DFT-LDA predicts that AuSn₂ (Fm3̄m, No. 225) (remark: without LO-TO splitting) has a highest optical phonon frequency at Γ of 108 cm^-1.